First-principles data

ordered Al$_{0.4}$Ga$_{0.6}$P (Imm2) was studied in HSE06 hybrid DFT, where its directionally averaged hole effective mass (harmonic mean) equals 0.274 m0.
Within GGA-PBEsol, Fe substituting for Co (3-fold site) in CoAg (P-3m1) (25% Fe) is found to have a D(E) averaged from about 0.4 eV below to about 0.4 eV above E$_{F}$ of 0.980 states/eV per atom, an electron spin polarization in an energy window around E$_{F}$ of -64.17 %, a total spin moment per cell of 7.731 Bohr magnetons and a largest single-site spin moment (m$_{max}$) of 2.641 Bohr magnetons.